Simulation summary

- R3̄c Fe₂O₃(0001) on Pnma SrCaSn(001): r2SCAN+rVV10 work of separation W_sep 2.52 J m⁻², shortest interfacial contact distance 2.22 Å, interface dipole potential step ΔV 0.94 eV
- Pbcm PbO(100) on Pmmm KAuO2(011): r2SCAN+rVV10 with HSE06 band edges VBO (PbO relative to KAuO₂) 0.76 eV, CBO (PbO relative to KAuO₂) 0.76 eV